Calculated properties

With r2SCAN+U, we obtain for copper oxysulfate (Cu<sub>2</sub>O(SO<sub>4</sub>)) [C2/c] a formation energy from the elements of -1.2 eV atom⁻¹. As measured, Cu2O(SO4) (C2/m) has a formation enthalpy of -927.6 kJ/mol (298 K).

Calculations on Cr<sub>5</sub>CoGa<sub>3</sub> [P4/nmm] with DFT (r2SCAN) yield a formation energy from the elements of -0.1 eV atom⁻¹.

With DFT (r2SCAN), we obtain for Ba2CoO4 [P21/c] a formation energy from the elements of -2.3 eV atom⁻¹.

Calculations on CrNiC [Pnma] with DFT (r2SCAN) yield a formation energy from the elements of 0.1 eV atom⁻¹.

With r2SCAN+U, we obtain for Fe<sub>2</sub>MoO<sub>6</sub> [Pbcn] a formation energy from the elements of -1.8 eV atom⁻¹.

Calculations on BaSn2O5 [P212121] with DFT (r2SCAN) yield a formation energy from the elements of -2.2 eV atom⁻¹.

Calculations on La<sub>2</sub>CuMnPO<sub>2</sub>Te [P4/nmm] with DFT (r2SCAN) yield a formation energy from the elements of -2.2 eV atom⁻¹.

With r2SCAN+U, we obtain for Sr<sub>3</sub>VO<sub>5</sub> [I4/mcm] a formation energy from the elements of -3.0 eV atom⁻¹.

With DFT (r2SCAN), we obtain for Ba<sub>2</sub>CaMgSi<sub>2</sub> [Pmc2<sub>1</sub>] a formation energy from the elements of -0.5 eV atom⁻¹.

With DFT (r2SCAN), we obtain for NdTi<sub>5</sub>Sb [I4/mmm] a formation energy from the elements of -0.3 eV atom⁻¹.

With r2SCAN+rVV10, we obtain for TiRuTeO<sub>7</sub> [P2<sub>1</sub>] a formation energy from the elements of -1.8 eV atom⁻¹.

Calculations on Ba4CuN3 [P-6m2] with DFT (r2SCAN) yield a formation energy from the elements of -0.3 eV atom⁻¹.